Task: estimate the scalar-relativistic r2SCAN result for an isolated neutral N–Al atom pair (lab energies for Al on stationary N, classical scattering off the repulsive wall of the lowest electronic state found) (remark: not checked against measurements).
Answer: nuclear stopping power per unit atomic number density at 293 eV 243 eV Å², nuclear stopping power per unit atomic number density at 878 eV 364 eV Å², nuclear stopping power per unit atomic number density at 2926 eV 515 eV Å² and nuclear stopping power per unit atomic number density at 8779 eV 575 eV Å²

Q: What does ωB97M-V//r2SCAN+rVV10 give for the reaction C2H3O2* + H2O → AcOH + OH* at a full inhibitor layer of acetic acid (bound by AcOH + OH* → C2H3O2* + H2O; 5.4 per nm²) on amorphous Al$_2$O$_3$ surface with an OH density of 7.2 nm⁻² (surface cell area 1.11 nm²) (remark: r2SCAN+rVV10 missed its lab check on layers' densities and losses; one patch of a glass that a learned potential made; the slab has a lower form)?
A: The reaction energy with the products still adsorbed, referenced to the separated reactants is 0.39 eV, the E(separated products) − E(separated reactants) is 1.23 eV and the by-product desorption energy is 0.84 eV.

Q: What does RPBE on rescaled rev-vdW-DF2 geometries give for Ni(111) (FM state) with In on one Ni site 2.0 Å deep (remark: the same calculation in rev-vdW-DF2 missed its lab check on pure metals)?
A: The energy to replace one nickel atom with indium, referred to gaseous InH$_3$ less 3/2 H$_2$ and to ferromagnetic solid nickel is -1.32 eV and the E$_{seg}$ (vs. equivalent site 4.0 Å deep, negative when this site is preferred) is -0.04 eV.

Q: What does r2SCAN meta-GGA give for Al on N's site in a stack of monoclinic ZrO2(010) between TiN(001) electrodes (2.4 Å from the electrode's outer plane at interface 1, at a site bonded to 5 Ti, 9.2×10¹³ per cm²) (remark: one site in one model; the defect moves or rebonds away from this site; includes another atom's leaving its site)?
A: The shortest bond length of the Al atom, to O is 1.79 Å and the atoms-in-molecules (AIM) net charge on the aluminum atom is 2.53 e.

Task: estimate the PBEsol ΔSCF on r2SCAN+rVV10 geometries result for an O atom (in C4H12HfO4; bonded to C and Hf; one of 2 alike) of reacted Hf(OMe)4 (turned into C4H12Cl2HfO4 (with Cl2 from the slab, on Si)) on Si(100)-(2×1) with the dangling bond of every dimer atom saturated by one Cl (adsorbate coverage of 0.85 per nm²) (remark: its lab check passed, but had no case like this; other products may be lower).
Answer: O 1s core-level binding energy (CLBE, from the surface's pre-adsorption vacuum level, aligned to one measured peak) 536.67 eV

Q: What does HISS give for the O self-interstitial in alpha-quartz SiO$_2$ (spin magnetic moments of 1 and 0 μB in charge states -1 and -2, respectively, metastable in charge state -1) (remark: this method missed its lab check)?
A: The charge-state transition level (2−/1−) referenced to the VBM is 5.07 eV and the charge-state transition level (2−/1−) under the CBM is 3.90 eV.

Q: What does r2SCAN with HSE06 band edges give for Zn on Be's site in wurtzite BeO [P63mc]?
A: The highest stable defect charge state is 1 e and the minimum stable charge q$_{min}$ is -2 e.

Task: estimate the transition-state theory on HSE06-D3(BJ)//r2SCAN+rVV10 result for the reaction O-H* + Hf(NMe2)4 → O-Hf(NMe2)3* + HNMe2 (Hf(NMe2)4 = tetrakis(dimethylamido)hafnium) at a full inhibitor layer of (dimethylamino)trimethylsilane (bound by SiMe3(NMe2) + H* → SiC3H9* + C2H7N; 3.0 per nm²), less one molecule per cell, on hydroxylated monoclinic ZrO2(-111), with 4.5 bridging OH per nm² (1.33 nm² cell, gas at 10 Pa) (remark: not checked against measurements; with estimated vibrations).
Answer: Arrhenius E$_a$ of the reaction from the adsorbed state at 250 °C 0.44 eV, log10 of the forward rate constant from the adsorbed state (s⁻¹) at 250 °C 8.8, decadic logarithm of the reverse reaction rate constant, k in s⁻¹, at 250 °C 9.1 and log10 of the reactive sticking coefficient at 250 °C -4.9

Task: estimate the r2SCAN meta-GGA result for an O atom (bonded to 3 In; 3.21 Å from the defect) at an O vacancy (charge 0; the missing O was bonded to 3 In; nearest metals In at 1.9 Å, In at 2.5 Å, In at 2.5 Å, In at 3.1 Å and In at 3.3 Å) in In-Zn-O in the amorphous phase (In:Zn at. ratio 5:1) (remark: such values missed their lab check; a learned potential made the glass; it may ionize in a larger cell).
Answer: ¹⁷O NMR quadrupolar coupling parameter C_Q 3.22 MHz and EFG asymmetry parameter η 0.49

Task: estimate the DFT (PBEsol) result for a step running parallel to [010] on Al-terminated (100) terraces of AlNi [Pm$\bar{3}$m] (single-height step on vicinal (201) with 5.7 Å wide terraces, no reconstruction, PBEsol lowest-energy edge at midpoint chemical potentials, minimum coordination number 8 at Al, Al-deficient by 0.5 atoms per repeat unit with respect to the bulk and terraces) (remark: the same calculation in r2SCAN+rVV10 missed its lab check; not converged with the slab's thickness or the k-mesh).
Answer: step formation energy per period at chemical potentials midway between the elemental limits 75 meV, ledge energy per unit length at the centre of the chemical potential window set by the pure elements 26.2 meV/Å, formation energy per step period at the chemical potential of elemental nickel -265 meV and formation energy per step period at the chemical potential of elemental aluminum 415 meV

Q: What does PBEsol ΔSCF on r2SCAN geometries give for a Sn–H defect pair (Sn$_{\mathrm{C}}$–H$_{\mathrm{i}}$) in diamond (C) (charge +1, atom: C with 1 H at 1.03 Å, 3 C at 1.55 Å and 1 Sn at 1.95 Å, 1.0 Å from the defect) (remark: such values missed their lab check; it made C-H's shift too negative)?
A: The C 1s core-level binding energy shift from the defect-free crystal is 0.60 eV.

Task: estimate the r2SCAN+rVV10 result for a surface Ni atom (bonded to 4 Si, and to Cl and W of the adsorbate; 0.3 Å above the adsorbate-free surface's top heavy atom) beside intact adsorbed WOCl4 on clean (010) face of orthorhombic NiSi (Pnma, shortest axis b) (adsorbate coverage of 0.89 per nm²) (remark: the thin slab distorts; the surface is metastable, as it has a lower form; at best metastable, as a reacted form is lower).
Answer: distance from Ni to its nearest bonded Si neighbour 2.28 Å, longest Ni–Si bond length 2.34 Å, d(Ni–Cl_ads) 2.25 Å and d(Ni–W_ads) 2.71 Å

Q: What does LAK on r2SCAN geometries give for an O atom (bonded to 4 In at 2.12 to 2.22 Å) (the lower in coupling of 2 such) in amorphous In$_2$O$_3$ (a-In$_2$O$_3$) (defect-free quenched configuration #3) (remark: such values missed their lab check; a learned potential made the glass)?
A: The ¹⁷O NMR quadrupolar coupling parameter C_Q is -2.38 MHz.

Task: estimate the PBEsol on HSE06 geometries result for a H–O defect pair (H$_{\mathrm{i}}$–O$_{\mathrm{i}}$) in zinc-blende Si$_{0.5}$Ge$_{0.5}$ (an ordered alloy, charge 0, spin 1/2, about Cs symmetry, nucleus: Si with 4 Ge at 2.40 Å, 5.98 Å from the atom with the most spin) (remark: this charge is never the stable one; the isotropic part lacks core polarization).
Answer: ²⁹Si Fermi contact term -23.2 MHz and ²⁹Si anisotropic hyperfine parameter b (with A∥ = a + 2b) -2.14 MHz

Task: estimate the scalar-relativistic LDA result for an isolated neutral P–Tc atom pair (lowest state found, head-on (180° c.m. scattering), c.m. energies) (remark: not checked against measurements).
Answer: minimum approach distance at an energy of 1000 eV 0.530 Å and minimum approach distance at an energy of 3000 eV 0.3606 Å

Q: What does ωB97X-D3(BJ) give for gaseous Ru(CO)3(tBu-dad) (name: tricarbonyl(1,4-di-tert-butyl-1,4-diazabutadiene)ruthenium)?
A: The distance from central Ru to ligand C is 1.895 Å, the distance from central Ru to ligand N is 2.075 Å, the C-Ru-C bond angle (min.) is 84 °, the widest angle at ruthenium between two Ru–C bonds is 97 °, the narrowest C–Ru–N angle is 95 ° and the largest ∠C–Ru–N is 161 °.

Task: estimate the a collision-limit estimate on ωB97M-V//PBE0-D3(BJ) result for the gas-phase reaction Ti(OMe)4(NH3) → Ti(OMe)4 + NH3 (remark: not checked against measurements).
Answer: upper limit of log10 k∞ (k∞ in s⁻¹) at 200 °C 12.3 and upper limit of log10 k∞ (k∞ in s⁻¹) at 300 °C 13.0

Task: estimate the DFT (PBEsol) result for Sn at the coincidence interface of Cu(111) with cubic (3C) SiC(111) terminated by Si (solute coverage 1 atom per 0.72 nm², 13:9 coincidence cell, 13.9° rotation, SiC strained -1.4% and -1.4%) (remark: not checked against measurements; an idealized interface, with no sites tried inside the SiC).
Answer: min E$_{seg}$ vs. substitutional solute in bulk Cu (E$_{seg}$ < 0: segregation favored) -0.19 eV

Task: estimate the HSE06 on r2SCAN geometries result for an O atom (bonded to 1 In and 2 Zn; 3.91 Å from the defect) at interstitial H (charge -1; as H on metal; nearest metals In at 1.8 Å, Ga at 1.9 Å, In at 2.8 Å, In at 3.0 Å and In at 3.2 Å) in amorphous In-Ga-Zn-O (In:Ga:Zn = 3:1:1) (remark: such values missed their lab check; a learned potential made the glass; usually not the lowest form at this charge).
Answer: ¹⁷O NMR quadrupolar coupling parameter C_Q 3.66 MHz

Q: What does ωB97X-D3(BJ) give for the transition state for HF + cyclo[OSiH$_2$OSiH$_2$OSiH$_2$OSiH$_2$] → HOSiH$_2$OSiH$_2$OSiH$_2$OSiH$_2$F in the gas phase (singlet path; second reactant: a molecular model of a siloxane ring of four Si; surface modeled: silica)?
A: The distance between the Si and F atoms of the bond being made is 1.94 Å and the Mayer bond order of the developing silicon–fluorine bond is 0.57.

Task: estimate the r2SCAN + Landauer transport result for the fcc Cu(111)/hcp Ru(0001) interface with 6.8 N atoms/nm² (layers listed bottom to top, 13:12 commensurate supercell, up to 1.4% strain, close-packed directions misaligned by 16° between successive crystals) (remark: this method missed its lab check on sharp joins of pure metals; an idealized interface).
Answer: area-specific resistance 1.13 fΩ m², mean probability of electron backscattering into the lower Cu for incidence from that side 51.9 %, mean electron reflection probability for incidence from the upper Ru 69.2 % and area-normalized Landauer conductance 0.5337 ×10¹⁵ S/m²

Task: estimate the ωB97M-V without VV10//ωB97X-D3(BJ) result for gaseous SiBrI2 (name: bromodiiodosilyl radical) (remark: not checked against measurements).
Answer: mean static electronic polarizability volume α′ 18.3 Å^3

Q: What does r2SCAN+rVV10 give for an N atom (bonded to 3 C, and to Hf of the surface) of intact adsorbed NMe3 on hydroxylated m-HfO$_2$($\bar{1}$11) with terminal and bridging OH coverages of 2.3 and 2.3 nm⁻² (adsorbate coverage of 0.76 per nm²)?
A: The distance from N to its nearest bonded C neighbour is 1.47 Å, the longest N–C bond length is 1.48 Å, the adsorbate–surface N–Hf bond length is 2.50 Å and the height z (z = 0 at the top heavy atom of the adsorbate-free surface) is 0.7 Å.

Q: What does r2SCAN meta-GGA give for a Zn atom (neighbours O at 1.89, 1.96 and 2.03 Å; nearest metal Zn at 2.86 Å; 1.92 Å from the defect) at an O vacancy (charge +1; the missing O was bonded to 1 Ga and 3 Zn; nearest metals Zn at 1.6 Å, Zn at 1.9 Å, Zn at 2.2 Å, Ga at 3.2 Å and Zn at 3.2 Å) in amorphous Ga-Zn oxide (Ga:Zn = 1:2) (remark: not checked against measurements; a learned potential made the glass; the isotropic part lacks core polarization; this form is never the stable one in HSE06)?
A: The zinc-67 isotropic hyperfine constant is 149 MHz, the principal value of A(⁶⁷Zn) with the smallest magnitude is 139 MHz, the ⁶⁷Zn HFC tensor principal value of intermediate magnitude is 144 MHz and the largest-magnitude principal value of the ⁶⁷Zn hyperfine tensor is 165 MHz.

Task: estimate the ωB97M-V//ωB97X-D3(BJ) result for gaseous WO(OH)2 (name: dihydroxooxotungsten) (remark: not checked against measurements; spin-contaminated).
Answer: VDE of the anion 1.49 eV

Q: What does rev-vdW-DF2 give for I adatom overlayer on Al/Rh-terminated RhAl(110) (supercell area of 1.01 nm²) (remark: not checked against measurements)?
A: The E$_f$ per adsorbate at 1.0 nm⁻² (average, referenced to I2(g)) is -2.01 eV, the E$_f$ per adsorbate at 2.0 nm⁻² (average, referenced to I2(g)) is -2.01 eV, the E$_f$ per adsorbate at 3.0 nm⁻² (average, referenced to I2(g)) is -2.03 eV, the E$_f$ per adsorbate at 4.0 nm⁻² (average, referenced to I2(g)) is -2.06 eV, the E$_f$ per adsorbate at 4.9 nm⁻² (average, referenced to I2(g)) is -1.85 eV and the E$_f$ per adsorbate at 5.9 nm⁻² (average, referenced to I2(g)) is -1.73 eV.

Task: estimate the r2SCAN+rVV10 result for a parallel bilayer of MoS2 with its upper layer shifted 1/6 of the cell's long diagonal from AbA AbA stacking (at -2% biaxial strain, sites lettered from the bottom, anions in capitals, AbA BcB is at 1/3) (remark: not checked against measurements).
Answer: relative energy with respect to AbA BcB stacking 39.75 meV per unit cell, interlayer spacing d (between the facing atomic planes) 3.467 Å and dipole potential step (upper vacuum relative to lower vacuum) -7.8 mV

Task: estimate the a collision-limit estimate on CCSD(T)//PBE0-D3(BJ) result for the gas-phase reaction Nb(NtBu)I3 → Nb(NtBu)I2 + I (remark: not checked against measurements).
Answer: upper limit of log10 k∞ (k∞ in s⁻¹) at 200 °C -15.7, upper limit of log10 k∞ (k∞ in s⁻¹) at 300 °C -9.7 and upper limit of log10 k∞ (k∞ in s⁻¹) at 400 °C -5.5

Task: estimate the DFT (PBEsol) result for Au [Fm$\bar{3}$m] (under [100] uniaxial tensile stress) (remark: past the first instability in r2SCAN).
Answer: Cauchy stress at 10% tensile strain 6.42 GPa, Cauchy stress at 12.5% tensile strain 8.37 GPa, Cauchy stress at 15% tensile strain 10.3 GPa, Cauchy stress at 17.5% tensile strain 12.1 GPa, Cauchy stress at 20% tensile strain 13.6 GPa and Cauchy stress at 22.5% tensile strain 14.8 GPa

Task: estimate the DFT (PBEsol) result for a SrTiO$_3$/SrSnO$_3$ superlattice (perovskite structure, (111) orientation) ((m, n) = (1, 1) cation planes, stress σ = 0, SG P21/c, pc axes a ≤ b ≤ c) (remark: the same calculation in r2SCAN+rVV10 missed its lab check; omits the quantum motion that keeps real SrTiO3 non-polar).
Answer: soft-mode frequency (E ∥ a) 144 cm-1, wavenumber of the soft transverse optical phonon polarised along b 136 cm-1, c-axis soft-mode frequency 136 cm-1, Δε$_{soft}$/ε$_{ion}$ along a 0.24, b-axis soft-mode contribution normalized to the b-axis ionic dielectric constant 0.15 and soft-mode share of the c-axis lattice permittivity 0.15

Q: What does PBE0-D3(BJ)//ωB97X-D3(BJ) give for the gas-phase dissociation CuH(hfac) → Cu(hfac) + H (hfac: hexafluoroacetylacetonato) (remark: not checked against measurements; the double hybrid and the other functionals disagree)?
A: The bond dissociation energy at 0 K is 1.78 eV.

Q: What does HSE06 on r2SCAN+rVV10 geometries give for a free-standing (0001) film of 3 cation layers cut from wurtzite (P63mc) GaN (2×2 cell, with 3 × (OH⁻ added on the positive face and H⁺ added on the negative face) per 35 Å² cell) (remark: not checked against measurements; sensitive to the arrangement of H)?
A: The vacuum-level shift on going from the negatively to the positively polarised face is 2.52 eV.